First-principles data

Calculations on the (10-10) surface of Sr3RhTi2O9 [P-3m1] (ending in half a plane of O over SrTiO, 2 O and SrRhO) with DFT (r2SCAN) yield a tensile surface stress averaged over directions of 0.5 N/m. With DFT (r2SCAN), we obtain for the (111) surface of C15 Ir$_2$Y (terminated by a half layer of Ir over Y) a tensile surface stress averaged over directions of 3.3 N/m. Calculations on the (110) surface of Ca2SnGe2 [P4/mbm] (ending in half a plane of Sn over Ca) with DFT (r2SCAN) yield a tensile surface stress averaged over directions of 0.4 N/m. Calculations on the (10$\bar{1}$0) surface of RhMnAs [P$\bar{6}$2m, no. 189] (terminated by Mn over As) with DFT (r2SCAN) yield a tensile surface stress averaged over directions of 2.3 N/m. Calculations on the (001) surface of Nb$_2$ZrC$_2$ [Immm, no. 71] (terminated by a half layer of Zr over C) with DFT (r2SCAN) yield a tensile surface stress averaged over directions of 0.8 N/m. Calculations on the (10$\bar{1}$) surface of SnAg$_2$BaSe$_2$S$_2$ [C2, no. 5] (terminated by SeS over Ag) with r2SCAN+rVV10 yield a tensile surface stress averaged over directions of 1.3 N/m. Calculations on the (100) surface of HoIr2 [Fd-3m] (ending in half a plane of Ho over 2 Ir) with DFT (r2SCAN) yield a tensile surface stress averaged over directions of 1.9 N/m. Calculations on the (100) surface of Bi5Fe2O12 [C2/m] (ending in Bi over Bi and 2 O) with DFT (r2SCAN) yield a tensile surface stress averaged over directions of 1.0 N/m. With DFT (r2SCAN), we obtain for the (010) surface of orthorhombic CoSe$_2$ (terminated by Se over Co) a tensile surface stress averaged over directions of 2.1 N/m. With DFT (r2SCAN), we obtain for the (111) surface of B2 PdCa (terminated by a half layer of Ca over Pd) a tensile surface stress averaged over directions of 0.8 N/m. With DFT (r2SCAN), we obtain for the (111) surface of InMnPd$_2$ [Fm$\bar{3}$m, no. 225] (terminated by a half layer of Mn over Pd) a tensile surface stress averaged over directions of 0.3 N/m. With DFT (r2SCAN), we obtain for the (100) surface of Ni2FeSe4 [C2/m] (ending in Ni over Se) a tensile surface stress averaged over directions of -0.4 N/m.